We ran LAK on zinc-blende SiGe [F-43m, cubic] (remark: doubtful: it includes the strain energy of another functional's geometry) and found that its energy relative to the ordered Pmma structure is 9.105 meV atom⁻¹.